DFT results

With DFT (PBE), we obtain for TlGaTeSe (space group Amm2) (remark: doubtful: it includes the strain energy of another functional's geometry) a relative energy E_rel (reference: Ima2 ordering) of -2.434 meV atom⁻¹.
Calculations on tetragonal ZrWC (space group P42/mcm, No. 132) with r2SCAN+rVV10 (remark: doubtful: it includes the strain energy of another functional's geometry) yield a relative energy E_rel (reference: Ima2 ordering) of 23.15 meV atom⁻¹.